Simulation summary

According to r²SCAN+U, Mg2CrO4 (space group Fd-3m) has a density of 3.84 g/cm³ and an energy above competing phases of 80 meV/atom.

At the DFT (r2SCAN) level, scheelite-type ZrSiO<sub>4</sub> shows a density of 5.15 g/cm³, an energy above competing phases of 69 meV/atom and a cohesive energy of 6.97 eV/atom. When it is measured, the density is 5.19 g/cm³ (scheelite type).

At the DFT (r2SCAN) level, ThPtAl (space group P-62m) shows a density of 11.78 g/cm³, an energy above competing phases of -49 meV/atom, a cohesive energy of 6.22 eV/atom and a states at Fermi level of 0.33 per eV per atom.

At the DFT (r2SCAN) level, Cu<sub>2</sub>SiS<sub>3</sub> (space group Cmc2<sub>1</sub>, no. 36) shows a density of 3.99 g/cm³, an energy above competing phases of 8 meV/atom and a cohesive energy of 4.10 eV/atom. Experiment gives it a density of 3.81 g/cm³ (high-temperature form).